Calculated properties

DFT-HSE06 run on S on N's site with added H near the interface of Si3N4 on the polar faces of GaN, distance from interface 1 3.9 Å, within GaN, (0001) Ga-face in contact with Si3N4 (remark: one site in one model; not checked against measurements) finished: E_bind(H) referenced to H interstitial 4.9 Å deep in GaN, E_F at valence-band maximum of GaN, positive for binding = -0.74 eV, dissociation energy to interstitial H 4.9 Å inside the GaN, Fermi level at the middle of the GaN band gap = -0.74 eV, E_b (positive = bound) vs. H_i at 4.9 Å depth in GaN, E_F = E_CBM of GaN = 0.39 eV